First-principles data

- bare TiSi2 (C54) (001), reaction C2H5O* → C2H5* + O* at a full inhibitor layer of ethanol (bound by EtOH → C2H5O* + H*; 5.1 per nm²), lateral cell area: 1.57 nm²: transition-state theory on rev-vdW-DF2//r2SCAN+rVV10 (remark: r2SCAN+rVV10 missed its lab check on layers' densities and losses; a lower path may exist; other bonds change too; the loss may only thin the layer; the product can fall back, so it assumes a further step that takes 1 s; the products may lie far above their lowest places; the slab has a lower form; with estimated vibrations) log10 of the net rate per site in s⁻¹, ignoring competing reactions (150 °C) -5.3, log10 of the net rate per site in s⁻¹, ignoring competing reactions (250 °C) -1.8, log10 of the net rate per site in s⁻¹, ignoring competing reactions (350 °C) -0.9, log10 of the net rate per site in s⁻¹, ignoring competing reactions (450 °C) -0.8
- clean (110) facet of W, reaction MoCp2H2 → C10H11Mo* + H* (by C-H scission; MoCp2H2 = bis(cyclopentadienyl)dihydridomolybdenum) at a full inhibitor layer of butanethiol (bound by BuSH → C4H9S* + ½ H2; 6.1 per nm²), surface cell area 1.48 nm², p = 10 Pa: transition-state theory on r2SCAN+rVV10 (remark: not checked against measurements; from a constrained structure, not a true saddle; the final products' energy is unknown; with estimated vibrations) log10 of the net rate per site in s⁻¹, ignoring competing reactions (150 °C) -65.8, log10 of the net rate per site in s⁻¹, ignoring competing reactions (250 °C) -53.4, log10 of the net rate per site in s⁻¹, ignoring competing reactions (350 °C) -44.9
- amorphous InGaZnO4 surface bearing 6.9 OH groups per nm², reaction HfCp(NMe2)3 → Hf(C5H5)(NMe2)2* + NMe2* (with further changes of bonds; HfCp(NMe2)3 = (cyclopentadienyl)tris(dimethylamido)hafnium), surface cell area 1.16 nm², p = 10 Pa: transition-state theory on r2SCAN+rVV10 (remark: this method missed its lab check on sticking probabilities; a lower path may exist; crowded by its periodic images; one patch of a glass that a learned potential made; other bonds change too; the product can fall back, so it assumes a further step that takes 1 s; the slab has a lower form; with estimated vibrations) log10 of the net rate per site in s⁻¹, ignoring competing reactions (150 °C) -12.1, log10 of the net rate per site in s⁻¹, ignoring competing reactions (250 °C) -9.7, log10 of the net rate per site in s⁻¹, ignoring competing reactions (350 °C) -8.2, log10 of the net rate per site in s⁻¹, ignoring competing reactions (450 °C) -8.9
- amorphous Si3N4, surface groups: 4.3 NH2/nm² + 4.3 NH/nm², reaction N-H* + Ru(EtCp)2 → N-Ru(EtCp)* + EtCpH (Ru(EtCp)2 = bis(ethylcyclopentadienyl)ruthenium) at a full inhibitor layer of phenol (bound by phenol → C6H5O* + H*; 1.7 per nm²), less one molecule per cell,, surface cell area 1.16 nm², p = 10 Pa: transition-state theory on HSE06-D3(BJ)//r2SCAN+rVV10 (remark: not checked against measurements; an unconfirmed saddle; its edge-sharing tetrahedra may be unusually reactive; one patch of a glass that a learned potential made; the slab has a lower form; with estimated vibrations) log10 of the net rate per site in s⁻¹, ignoring competing reactions (150 °C) -20.7, log10 of the net rate per site in s⁻¹, ignoring competing reactions (250 °C) -15.3, log10 of the net rate per site in s⁻¹, ignoring competing reactions (350 °C) -12.3
- amorphous SiO2 surface bearing 4.1 OH groups per nm², reaction C4H11O2Si* + H2O → C4H12O3Si + H* at a full inhibitor layer of butyltrihydroxysilane (bound by Si(nBu)(OH)3 + H* → SiC4H11O2* + H2O; 2.8 per nm²), surface cell area 1.45 nm², p = 10 Pa: transition-state theory on optB88-vdW//r2SCAN+rVV10 (remark: r2SCAN+rVV10 missed its lab check on layers' densities and losses; one patch of a glass that a learned potential made; the slab has a lower form) log10 of the net rate per site in s⁻¹, ignoring competing reactions (150 °C) -10.7, log10 of the net rate per site in s⁻¹, ignoring competing reactions (250 °C) -8.7, log10 of the net rate per site in s⁻¹, ignoring competing reactions (350 °C) -7.3, log10 of the net rate per site in s⁻¹, ignoring competing reactions (450 °C) -6.3
- clean (0001) facet of Co, reaction HfCp2Me2 → C12H15Hf* + H* (by C-H scission; HfCp2Me2 = bis(cyclopentadienyl)dimethylhafnium), surface cell area 0.84 nm², p = 10 Pa: transition-state theory on rev-vdW-DF2//r2SCAN+rVV10 (remark: this method missed its lab check on sticking probabilities; assumes that the H is carried off; crowded by its periodic images; other bonds change too) log10 of the net rate per site in s⁻¹, ignoring competing reactions (150 °C) 4.1, log10 of the net rate per site in s⁻¹, ignoring competing reactions (250 °C) 4.1, log10 of the net rate per site in s⁻¹, ignoring competing reactions (350 °C) 4.1, log10 of the net rate per site in s⁻¹, ignoring competing reactions (450 °C) 4.0
- clean (111) facet of Rh, reaction [C6H6N]* + HfCl4 → Cl* + [C6H6N]HfCl3 at a full inhibitor layer of aniline (bound by aniline → C6H6N* + ½ H2; 3.0 per nm²), surface cell area 0.99 nm², p = 10 Pa: transition-state theory on rev-vdW-DF2//r2SCAN+rVV10 (remark: not checked against measurements; from a constrained structure, not a true saddle; its electronic state is in doubt; r2SCAN+rVV10's magnetism here may be an artefact; the separated products may be too high; with estimated vibrations) log10 of the net rate per site in s⁻¹, ignoring competing reactions (150 °C) 3.7, log10 of the net rate per site in s⁻¹, ignoring competing reactions (250 °C) 3.7, log10 of the net rate per site in s⁻¹, ignoring competing reactions (350 °C) 3.4
- Si0.5Ge0.5(100)-(2×1):H (1 H per dimer atom), reaction Ge-H* + B2H6 → Ge-B2H5* + H2, surface cell area 1.22 nm², p = 10 Pa: transition-state theory on optB88-vdW//r2SCAN+rVV10 (remark: r2SCAN+rVV10 missed its lab check on sticking probabilities; one random arrangement of the alloy; other bonds change too) log10 of the net rate per site in s⁻¹, ignoring competing reactions (150 °C) -10.5, log10 of the net rate per site in s⁻¹, ignoring competing reactions (250 °C) -8.1, log10 of the net rate per site in s⁻¹, ignoring competing reactions (350 °C) -6.5, log10 of the net rate per site in s⁻¹, ignoring competing reactions (450 °C) -5.2